Q: What does rev-vdW-DF2 give for CH3CH2I* decomposition to C2H5* + I* over Ir(111) in the presence of coadsorbed ethylcyclopentadienyl (EtCp) at 1.9 nm⁻² (1.61 nm² cell) (remark: this method missed its lab check on clean surfaces' barriers; the clean surface's cell may differ in width; further bonds break past the saddle)?
A: The transition-state energy relative to that on the clean surface, both referenced to the gas phase is 0.38 eV.

Task: estimate the PBEsol on rescaled r²SCAN geometries result for Al3Ni2 (P-3m1) (remark: not checked against measurements).
Answer: area-normalised bulk conductance in the ballistic limit ([1-210] direction, 300 K) 0.596 ×10¹⁵ S/m²

Q: What does a mean-field microkinetic model on rev-vdW-DF2 (worse than guessing on published processes) give for thermal ALD of CoSi2 on Co/Si-terminated CoSi2(110) from Co(EtCp)2, then Si2Cl6, then H2 (doses: 10 Pa for 2 s then 100 Pa for 10 s then 100 Pa for 10 s, with 5 s purges) (remark: this model missed its lab check; growth from the precursor alone may be false; the model has no sink for the precursor's carbon, so any that stays limits growth; no growth of CoSi2; that may be false, as this functional puts deposition too far uphill)?
A: The net GPC (Co, 100 °C) is 0.00 atoms/nm² and the net GPC (Si, 100 °C) is 0.00 atoms/nm².

Task: estimate the ωB97M-V//ωB97X-D3(BJ) result for gaseous WBr3Cl2.
Answer: 2S+1 (ground state) 2

Q: What does RPBE//rev-vdW-DF2 give for decomposition of adsorbed CH3NH2 to adsorbed CH3 and adsorbed NH2 on Si/Ti-terminated Ti5Si3(0001) (remark: not checked against measurements; the program warned about an electronic state)?
A: The surface reaction energy ΔE, each adsorbate in its own cell is -1.41 eV.

Q: What does rev-vdW-DF2 give for an ordered monolayer of the sulfonic acid C4H10O3S (R-SO3H → RSO3* + ½ H2, R = butyl) on bare NiAl(110) (remark: not checked against measurements; a small difference, which magnifies errors)?
A: The grafting energy per additional molecule between grafting densities of 3.46 and 4.33 nm⁻² (negative = favourable) is -1.9 eV.

Task: estimate the harmonic transition-state theory on RPBE//rev-vdW-DF2 result for the reaction (CH3)2NNH2* → CH3N(CH2)NH2* + H* on Ru(0001) precovered with 2.0 CH2CHCHCH2 per nm² (1.02 nm² cell) (remark: any barrier to entering the layer is left out; may be too fast, as any rise to the separated fragments isn't counted).
Answer: base-10 logarithm of the reaction probability per incident gas molecule at 300 °C, if not blocked by the layer -13.3

Q: What does PBEsol on HSE06 geometries give for Ti on Mg's site next to a vacancy of Mg in MgO (Fm-3m) (charge -2, spin 1, about C2v symmetry, nucleus: Ti with 6 O at 2.09 to 2.21 Å, part of the defect and with the most spin)?
A: The local spin population from Voronoi analysis is 1.563 electrons.

Task: estimate the HSE06 on r²SCAN geometries result for an O atom (bonded to 4 Zn; 2.82 Å from the defect) at an O vacancy holding two H (charge 0; as two H on metals; the missing O was bonded to 1 Ga and 3 Zn; nearest metals Ga at 1.7 Å, Zn at 2.2 Å, Zn at 2.4 Å, Zn at 2.5 Å and Zn at 3.3 Å) in amorphous Ga-Zn-O with Ga:Zn = 1:2 (remark: such values missed their lab check; a learned potential made the glass; includes a lasting rearrangement of the glass).
Answer: nuclear quadrupole coupling constant C_Q of ¹⁷O -2.09 MHz

Task: estimate the r²SCAN+rVV10 result for the etch step (*Ge)GeF3 + *Ge-F → *Ge + *Ge + GeF4(g) (GeF4 leaving, with a neighbour's F; once the site has reacted with 2 F2) on Ge(110), with one F on each top Ge atom (1.36 nm² cell).
Answer: zero-point energy correction to the activation energy -0.02 eV

Task: estimate the harmonic transition-state theory on optB88-vdW//rev-vdW-DF2 result for the reaction CH3C(C)CH2* → CH3C(C)CH* + H* on Al/Ru-terminated RuAl(110) (remark: the same calculation in rev-vdW-DF2 missed its lab check on barriers).
Answer: log10 k_fwd (s⁻¹) at 200 °C 6.9, log10 k_fwd (s⁻¹) at 300 °C 7.9, log10 k_fwd (s⁻¹) at 400 °C 8.6 and log10 kb (s⁻¹ per site, unit coverages) at 300 °C 7.4

Task: estimate the r²SCAN with HSE06 band edges result for the Pt(i) defect in luzonite Ga0.75Al0.25As (an ordered alloy) (remark: a lower state may be missing).
Answer: most positive thermodynamically stable charge state 1 e and lowest thermodynamically stable charge state 0.00 e